{"formula": "bare m-HfO2(-111)", "case": "reaction H2O → OH* + H* (dissociative adsorption), 1.31 nm² supercell", "xc": "transition-state theory on r²SCAN+rVV10", "remark": "this method missed its lab check on barriers; a lower path may exist", "base-10 logarithm of the forward reaction rate constant (s⁻¹) from the adsorbed complex at 100 °C": 9.7, "base-10 logarithm of the forward reaction rate constant (s⁻¹) from the adsorbed complex at 200 °C": 10.3, "base-10 logarithm of the forward reaction rate constant (s⁻¹) from the adsorbed complex at 300 °C": 10.8, "base-10 logarithm of the forward reaction rate constant (s⁻¹) from the adsorbed complex at 400 °C": 11.1}
{"formula": "bare (10-10) surface of wurtzite ZnO", "case": "reaction AlMe3 → AlMe2* + Me* (dissociative adsorption), 1.34 nm² surface cell", "xc": "transition-state theory on ωB97M-V//r²SCAN+rVV10", "remark": "r2SCAN+rVV10 missed its lab check on barriers", "log10 of the surface reaction rate constant in s⁻¹, starting from the adsorbed state, at 100 °C": -6.0, "log10 of the surface reaction rate constant in s⁻¹, starting from the adsorbed state, at 200 °C": -1.9, "log10 of the surface reaction rate constant in s⁻¹, starting from the adsorbed state, at 300 °C": 0.7, "log10 of the surface reaction rate constant in s⁻¹, starting from the adsorbed state, at 400 °C": 2.6}